Simulation summary

When the trigonal Fe2Co3Ga(10-10) surface (space group P-3m1) (3.4 Å thin film) is calculated with hybrid DFT (HSE06), the total magnetic moment per atom is 1.93 μ_B/atom. We ran DFT-PBEsol on the orthorhombic Fe2GeO5(001) surface (space group Cmcm) (4.7 Å thin film) and found that its total magnetic moment per atom is 0.80 μ_B/atom.